Computed values

Task: estimate the PBEsol result for a (001)-oriented surface of monoclinic F8 Sr1 Y2 (C2) (slab thickness = 15.4 Å).
Answer: VBM depth below vacuum 8.01 eV

Q: What does PBEsol give for a (100)-oriented surface of orthorhombic Ag1 O2 Rb1 (Cmcm) (slab thickness = 7.0 Å)?
A: The VBM depth below vacuum is 3.99 eV.

Task: estimate the HSE06 result for a (11$\bar{2}$0)-oriented surface of rhombohedral Ba4 Ca1 Te5 (R$\bar{3}$m) (slab thickness = 7.2 Å).
Answer: VBM depth below vacuum 4.09 eV

Task: estimate the rVV10 result for a freestanding sheet of monoclinic Ni2 S1 Se3 (C2/m) (1 layer thick).
Answer: VBM depth below vacuum 5.20 eV

Q: What does PBEsol give for a (100)-oriented surface of tetragonal S1 Se2 Te2 Zn5 (I$\bar{4}$m2) (slab thickness = 8.2 Å)?
A: The VBM depth below vacuum is 5.19 eV.

Task: estimate the r²SCAN result for a (100)-oriented surface of orthorhombic Cd1 Hg3 Te5 Zn1 (Imm2) (slab thickness = 6.8 Å).
Answer: VBM depth below vacuum 5.14 eV

Task: estimate the r²SCAN result for the (010) surface of Cs2BaI4 (C2/m) (5.1 Å film).
Answer: VBM depth below vacuum 6.31 eV

Task: estimate the HISS result for a (11$\bar{2}$0)-oriented surface of rhombohedral Al4 As1 Ga1 Sb4 (R3m) (slab thickness = 4.3 Å).
Answer: VBM depth below vacuum 5.86 eV

Q: What does PBEsol give for a (11$\bar{2}$0)-oriented surface of rhombohedral H6 Ni1 Sr1 (R$\bar{3}$m) (slab thickness = 11.6 Å)?
A: The VBM depth below vacuum is 5.33 eV.

Task: estimate the r²SCAN result for the (11-20) surface of KO3Br (R3m) (11.9 Å film).
Answer: VBM depth below vacuum 6.81 eV

Q: What does LDA give for a (010)-oriented surface of monoclinic Cd1 O3 Sn1 (P2$_{1}$/m) (slab thickness = 9.8 Å)?
A: The VBM depth below vacuum is 6.03 eV.

Q: What does SCAN+rVV10 give for a (010)-oriented surface of monoclinic Ba1 Cd2 Cs2 Te4 (C2/m) (slab thickness = 9.4 Å)?
A: The VBM depth below vacuum is 3.98 eV.

Q: What does LDA give for a (11$\bar{2}$0)-oriented surface of trigonal Br6 Ge1 Tl1 Y1 (P312) (slab thickness = 3.6 Å) (remark: doubtful: the cell's symmetry or starting geometry may have kept it from a lower structure)?
A: The VBM depth below vacuum is 6.84 eV.

Q: What does rVV10 give for a freestanding sheet of monoclinic Ga1 In3 Se2 Te2 (Pm) (1 layer thick) (remark: doubtful)?
A: The VBM depth below vacuum is 5.76 eV.

Q: What does HSE06 give for Mo-site vanadium (site 3 of 3) in a sheet of Mo3 S2 Se8 W2 (substitution level 1/6) (remark: doubtful)?
A: The VBM depth below vacuum is 5.57 eV.

Task: estimate the LDA result for a (11$\bar{2}$0)-oriented surface of trigonal As1 Ca1 Mg2 Sb1 (P3m1) (slab thickness = 6.7 Å).
Answer: VBM depth below vacuum 4.70 eV

Q: What does r²SCAN give for a (11$\bar{2}$0)-oriented surface of trigonal Cl6 Ge1 K1 V1 (P312) (slab thickness = 13.0 Å)?
A: The VBM depth below vacuum is 5.96 eV.

Task: estimate the HSE12+SOC result for the (11-20) surface of KIrS2 (P-3m1) (11.0 Å film).
Answer: VBM depth below vacuum 4.02 eV

Q: What does r²SCAN give for a (101)-oriented surface of tetragonal Au1 Ga1 Se2 (P4$_{2}$/m) (slab thickness = 8.8 Å)?
A: The VBM depth below vacuum is 6.09 eV.

Task: estimate the HSE06 result for a (100)-oriented surface of orthorhombic Au1 Na2 O2 Rb1 (Pnnm) (slab thickness = 11.2 Å).
Answer: VBM depth below vacuum 4.03 eV

Task: estimate the r²SCAN result for a $\mathrm{I_{Cl}}$ center in a sheet of Cl1 O1 Tl1 (substitution level 1/8) (remark: doubtful).
Answer: VBM depth below vacuum 7.47 eV

Task: estimate the SG4 result for the (100) surface of CsRbH2Cl4 (I422) (3.6 Å film).
Answer: VBM depth below vacuum 6.70 eV

Task: estimate the r²SCAN result for a $\mathrm{F_{O}}$ center in a sheet of H2 O6 P2 Zr1 (substitution level 1/18) (remark: doubtful).
Answer: VBM depth below vacuum 1.84 eV

Q: What does r²SCAN give for a (001)-oriented surface of orthorhombic Ag1 Sc1 Se2 (P2$_{1}$2$_{1}$2$_{1}$) (slab thickness = 13.1 Å)?
A: The VBM depth below vacuum is 6.08 eV.

Task: estimate the rSCAN result for a sheet of SnSe2.
Answer: VBM depth below vacuum 6.42 eV

Task: estimate the r²SCAN result for a (110)-oriented surface of monoclinic Rb1 S1 Tl1 (C2/m) (slab thickness = 4.2 Å).
Answer: VBM depth below vacuum 4.06 eV

Q: What does LDA give for a freestanding sheet of monoclinic As1 P3 (Pm) (1 layer thick) (remark: doubtful)?
A: The VBM depth below vacuum is 5.73 eV.

Task: estimate the HSEsol result for a sheet of Hf3S4Se2 (P31m) (2 layers) (remark: doubtful).
Answer: VBM depth below vacuum 6.53 eV

Task: estimate the PBEsol result for a (110)-oriented surface of tetragonal Be1 S2 Zn1 (I$\bar{4}$2d) (slab thickness = 5.4 Å).
Answer: VBM depth below vacuum 6.35 eV

Task: estimate the LDA result for a sheet of AgHS (Aem2) (4 layers).
Answer: VBM depth below vacuum 5.32 eV

Q: What does HISS+SOC give for the (010) surface of NaCa3Bi2H (Immm) (9.4 Å film)?
A: The VBM depth below vacuum is 2.87 eV.

Q: What does PBEsol give for a (110)-oriented surface of cubic Cr1 Cs2 F6 Na1 (Fm$\bar{3}$m) (slab thickness = 6.1 Å)?
A: The VBM depth below vacuum is 4.07 eV.